First-principles data

formula, symmetry, theory, R at λ = 450 nm [%], R at λ = 550 nm [%], R at λ = 633 nm [%], R at λ = 650 nm [%]
LaMg6Cu6, Immm, r2SCAN, 60, 66, 73, 74
Ag6Zn5Al, Cmmm, r2SCAN, 61, 58, 57, 60
Pt15Zn4Sb, P4/mmm, r2SCAN, 61, 63, 63, 63
Y6BiSb5, C2/m, r2SCAN+rVV10, 39, 39, 40, 40
SrPd2Sb2, P21/m, r2SCAN, 21, 52, 61, 62
YMg8Zn4, I4/mmm, r2SCAN, 77, 77, 77, 76
Sc3Ru4In, R-3m, r2SCAN, 43, 40, 35, 38
LuY3S4, C2/m, r2SCAN, 45, 79, 87, 88
BaSrCa2Cu, P4/mmm, r2SCAN, 54, 50, 57, 59
LaScCu2Ge2, P-3m1, r2SCAN, 43, 49, 44, 45
Ti2CAs, R3m, r2SCAN, 47, 48, 50, 51
LiCeGe2, Pnma, r2SCAN, 47, 46, 45, 44
BaAg2BiS4, I-42m, r2SCAN+rVV10, 30, 33, 28, 26
Y3Ir2Cu2Si4, Immm, r2SCAN, 38, 44, 48, 48
VIrAl2, Fm-3m, r2SCAN, 38, 32, 28, 27
LaIr4Zn, P-6m2, r2SCAN, 52, 58, 62, 63